Computed values

RPBE run on SiSe2 [I-42d] finished: calculated band gap = 2.56 eV; vs measured: SiSe2 (phase not stated): band gap 2.4 eV